{"formula": "Cs5As2Br12", "sg": "R-3m", "xc": "r2SCAN+rVV10", "ρ × λ (worst axis) [×10⁻¹⁶ Ω m²]": 596}